Calculated properties

Bi5SbSe2Te7 (P3m1) by r2SCAN+D3(BJ) => formation energy -0.3 eV per atom
ZrPt2Se6 (P-3m1) by PBE+D3(BJ) => formation energy -0.7 eV per atom